r²SCAN+rVV10 run on WPtVMoSe₈ in No. 3 (remark: doubtful: the cell and its end members may not have kept one structure) finished: excess enthalpy over a mechanical mixture of P2 MoVPt₂Se₈ and P2 MoVW₂Se₈ = 31.34 meV per atom